DFT results

RhGaS (rhodium gallium sulfide) (#31), -2% uniaxial strain along [010] by HISS → calculated smallest direct gap 1.336 eV, strain energy per atom 4.248 meV per atom, uniaxial stress σ (positive in tension) -4.197 GPa
KRb3AuICl2 (#6) by CAM-B3LYP → calculated band gap Eg 6.24 eV
K2SnSeTe (#11) by PBEsol → enthalpy of formation -0.82 eV per atom
AlZrTa (Cmme) by TM → electronic density of states near the Fermi level (within about 0.2 eV) 1.069 states/eV per atom
MgYCu2Si2 (magnesium yttrium copper silicide) (#164) by MS-PBEl → electronic density of states near the Fermi level (within about 0.2 eV) 0.351 states/eV per atom
CsNaPdH2 (cesium sodium palladium hydride) (#107), -0.75% biaxial strain in the (001) plane by PBEsol → volume per atom 21.3 Å³ per atom
Ca2MnO3 (calcium manganese oxide) (#164) by r²SCAN → maximum atom-resolved spin moment 4.442 μB
titanium tin carbide (Ti2SnC) (#160), on the lattice of Ti2GaC by HSE06 → softest optical mode frequency at q = 0 (negative if unstable) 120.6 1/cm
intermetallic FeCu2Sn4 (#139) by HSE06 → electronic density of states near the Fermi level (within about 0.2 eV) 0.271 states/eV per atom
LaCuGe (lanthanum copper germanide) (#187) by HISS → calculated band gap Eg 0.00 eV
CaSc2Te3 (calcium scandium telluride) (#164) by PBEsol → bulk modulus K 58 GPa
TiTe2 (P63mc), +3% biaxial strain in the (0001) plane by r²SCAN+D3(BJ) → lattice constant a 3.875 Å, lattice constant c 13.16 Å, theoretical density 5.879 g/cc, mean nearest-neighbor separation 2.781 Å, min. Te–1NN distance 2.778 Å, maximum first-shell Te–neighbour separation r_max 2.787 Å [lab value: unstrained TiTe2 (P-3m1): density = 6.24 g/cm³]
intermetallic RuPt2AuAl2 (#115) by PBEsol → direction-averaged Drude plasma frequency 3.278 eV, in-plane Drude plasma frequency 3.735 eV, Drude ħω_p (c-axis component) 2.084 eV, direction-averaged ρλ 18.76 10⁻¹⁶ Ω m², basal-plane ρλ 14.62 10⁻¹⁶ Ω m², out-of-plane (c-axis) ρλ product 43.28 10⁻¹⁶ Ω m²
AuCuF6 (gold copper fluoride) (#148) by r²SCAN (remark: doubtful: the gap is so narrow that the bands may be crossed or inverted) → calculated smallest direct gap 0.346 eV
CdIn2GeO6 (#146) by MACE-MPA-0 (machine-learned potential) → bulk modulus K 144 GPa
Li2InGaS3Se (P1) by PBEsol → harmonic mean of the directional hole effective masses 0.580 mₑ, Voigt–Reuss–Hill shear modulus 17.78 GPa, Young's modulus (Voigt–Reuss–Hill average) 46.60 GPa, maximum phonon frequency at Γ (simulation cell) 386.4 1/cm, E_mix (ref. Li2In2S3Se and Li2Ga2S3Se, both C2) 1.087 meV per atom, Poisson's ratio from the Hill-averaged bulk and shear moduli 0.310